Computed values

NbCoTe2, freestanding sheet
functional: PBEsol
vacuum work function: 4.4 eV

TiSiC2 (R3m), substitutional boron impurity at the carbon site (next to 1 Si and 3 Ti), 1-in-14 replacement
functional: PBEsol
substitutional energy: 2.3 eV